First-principles data

clean (0001) facet of Ru, HfCl4 adsorbed on a full inhibitor layer of 1,2-ethanedithiol (bound by ethanedithiol → C2H5S2* + ½ H2; 3.2 per nm²), less one molecule per cell,, 1.57 nm² cell by transition-state theory on optB88-vdW//r2SCAN+rVV10 (remark: not checked against measurements; with estimated vibrations) => Arrhenius activation energy of molecular desorption at 250 °C 2.49 eV, log10 of the molecular desorption rate constant in s⁻¹ at 150 °C -12.1, log10 of the molecular desorption rate constant in s⁻¹ at 250 °C -6.4, log10 of the molecular desorption rate constant in s⁻¹ at 350 °C -2.5
amorphous HfO2 with 6.7×10¹⁴ OH/cm², reaction [C3H7O]* + HfCl4 → Cl* + [C3H7O]HfCl3 at a full inhibitor layer of isopropanol (bound by iPrOH + OH* → C3H7O* + H2O; 5.0 per nm²), 1.19 nm² cell, gas at 10 Pa by transition-state theory on r2SCAN+rVV10 (remark: not checked against measurements; from a constrained structure, not a true saddle; one patch of a glass that a learned potential made; other bonds change too; the top may be a constrained point on the way into the layer; with estimated vibrations) => log10(net TOF / s⁻¹) at 150 °C, without competing reactions -6.8, log10(net TOF / s⁻¹) at 250 °C, without competing reactions -5.7, log10(net TOF / s⁻¹) at 350 °C, without competing reactions -4.9
clean (110) facet of W, tetrakis(dimethylamido)hafnium adsorbed on a full inhibitor layer of aniline (bound by aniline → C6H6N* + ½ H2; 2.7 per nm²), less one molecule per cell,, 1.48 nm² cell, gas at 10 Pa by transition-state theory on optB88-vdW//r2SCAN+rVV10 (remark: not checked against measurements; with estimated vibrations) => log10 of the equilibrium site occupancy (fraction of sites) by the intact molecule at 250 °C, neglecting reactions -4.8
a-Si3N4 surface bearing 4.3 NH2 groups and 4.3 NH groups per nm², reaction N-H* + HfCl4 → N-HfCl3* + HCl at a full inhibitor layer of octylphosphonic acid (bound by OctPO3H2 + NH2* → PC8H18O3* + NH3; 4.3 per nm²), less one molecule per cell,, 1.16 nm² cell by ωB97M-V//r2SCAN+rVV10 (remark: not checked against measurements; its edge-sharing tetrahedra may be unusually reactive; one patch of a glass that a learned potential made; the reference layer relaxed to a lower form; the slab has a lower form) => ΔE‡ relative to the separated reactants 0.90 eV, barrier height measured from the adsorbed state 1.32 eV, change in transition-state energy on inhibition, inhibited minus uninhibited, most favourable site on each surface 2.22 eV, energy change of reaction from isolated reactants to adsorbed products 0.63 eV, reaction energy including product desorption, relative to the separated reactants 0.64 eV
clean (100)-oriented TiN surface, dicarbonyl(methylcyclopentadienyl)(nitrosyl)molybdenum adsorbed on a full inhibitor layer of aniline (bound by aniline → C6H6N* + ½ H2; 4.5 per nm²), less one molecule per cell,, 1.78 nm² cell, gas at 10 Pa by transition-state theory on optB88-vdW//r2SCAN+rVV10 (remark: not checked against measurements; its electronic state is in doubt; with estimated vibrations) => log10 of the equilibrium site occupancy (fraction of sites) by the intact molecule at 250 °C, neglecting reactions -5.7
bare cubic TaN(100), distorted, reaction HfCl4 → HfCl3* + Cl* at a full inhibitor layer of acetic acid (bound by AcOH → C2H3O2* + ½ H2; 5.2 per nm²), 1.54 nm² cell, gas at 10 Pa by transition-state theory on r2SCAN+rVV10 (remark: not checked against measurements; its electronic state is in doubt; the ideal slab's distortion is peculiar to this cell; with estimated vibrations) => lg(A/s⁻¹) for the forward reaction of the adsorbed reactant, T = 250 °C 11.6, log k (base 10, k in s⁻¹) for the surface reaction from the adsorbed state at 250 °C -4.2
GaN(0001) with 3/4 ML OH and 1/4 ML H2O on the top-layer Ga atoms, reaction O-H* + MoF6 → O-MoF5* + HF, 1.05 nm² cell, gas at 10 Pa by transition-state theory on HSE06-D3(BJ)//r2SCAN+rVV10 (remark: r2SCAN+rVV10 missed its lab check on sticking probabilities; a higher saddle may lie on the way; the polar slab has an unscreened field; the slab has a lower form) => log10 of the backward rate constant (s⁻¹) at 250 °C 9.7, log10 of the reactive uptake coefficient at 250 °C 0.0
amorphous Al2O3 with 7.2×10¹⁴ OH/cm², reaction O-H* + MoF6 → O-MoF5* + HF at a full inhibitor layer of acetic acid (bound by AcOH + OH* → C2H3O2* + H2O; 5.4 per nm²), 1.11 nm² cell, gas at 10 Pa by transition-state theory on optB88-vdW//r2SCAN+rVV10 (remark: not checked against measurements; from a constrained structure, not a true saddle; its electronic state is in doubt; one patch of a glass that a learned potential made; the constraint may raise the top; the inhibitors move aside, over an unknown barrier; the reference layer relaxed to a lower form; the slab has a lower form; the true top may be higher; with estimated vibrations) => log10 of the reactive uptake coefficient at 400 °C -22.5
clean (111) facet of Cu, reaction Ru(dmpd)2 → C14H21Ru* + H* (by C-H scission; Ru(dmpd)2 = bis(2,4-dimethylpentadienyl)ruthenium) at a full inhibitor layer of aniline (bound by aniline → C6H6N* + ½ H2; 5.4 per nm²), 1.48 nm² cell, gas at 10 Pa by transition-state theory on optB88-vdW//r2SCAN+rVV10 (remark: not checked against measurements; a surface atom is drawn up, over an unknown barrier; from a constrained structure, not a true saddle; with estimated vibrations) => log k (base 10, k in s⁻¹) for the surface reaction from the adsorbed state at 250 °C -16.9
amorphous SiO2 with 4.1 OH per nm², reaction O-H* + Al(iBu)3 → O-Al(iBu)2* + isobutane (Al(iBu)3 = triisobutylaluminium) at a full inhibitor layer of (dimethylamino)trimethylsilane (bound by SiMe3(NMe2) + H* → SiC3H9* + C2H7N; 2.8 per nm²), 1.45 nm² cell, gas at 10 Pa by transition-state theory on r2SCAN+rVV10 (remark: not checked against measurements; one patch of a glass that a learned potential made; the slab has a lower form; with estimated vibrations) => Arrhenius activation energy of the reaction from the adsorbed state at 250 °C 1.59 eV, lg(A/s⁻¹) for the forward reaction of the adsorbed reactant, T = 250 °C 11.7, log k (base 10, k in s⁻¹) for the surface reaction from the adsorbed state at 250 °C -3.6, log10 of the backward rate constant (s⁻¹) at 250 °C -14.9, kB T² d ln k_des/dT for the gaseous product at 250 °C 0.30 eV, base-10 logarithm of the Arrhenius A factor for release of the gaseous product from the surface, in s⁻¹, at 250 °C 15.3
hydroxylated hexagonal La2O3(0001), with 10.0 OH per nm², reaction HfCl4 → HfCl3* + Cl* at a full inhibitor layer of butanethiol (bound by BuSH + OH* → C4H9S* + H2O; 5.8 per nm²), 1.20 nm² cell, gas at 10 Pa by transition-state theory on HSE06-D3(BJ)//r2SCAN+rVV10 (remark: not checked against measurements; an unconfirmed saddle; includes a rearrangement of the surface; other bonds change too; the inhibitors move aside, over an unknown barrier; the product can fall back, so it assumes a further step that takes 1 s; the slab has a lower form; the surface has many forms, and lower ones may exist; with estimated vibrations) => log10(net TOF / s⁻¹) at 150 °C, without competing reactions -24.8, log10(net TOF / s⁻¹) at 250 °C, without competing reactions -22.7, log10(net TOF / s⁻¹) at 350 °C, without competing reactions -21.3
model of the native oxide film on cobalt, wurtzite CoO(0001) with bridging OH at a surface density of 5.7 nm⁻², reaction Mo(cht)(CO)3 → C10H7MoO3* + H* (by C-H scission, and then H2O leaves to the gas, taking the surface's OH with it; Mo(cht)(CO)3 = tricarbonyl(cycloheptatriene)molybdenum), 1.40 nm² cell, gas at 10 Pa by transition-state theory on HSE06-D3(BJ)//r2SCAN+rVV10 (remark: r2SCAN+rVV10 missed its lab check on sticking probabilities; a lower path may exist) => log10 of the backward rate constant (s⁻¹) at 250 °C 7.7, log10 of the reactive uptake coefficient at 250 °C -8.0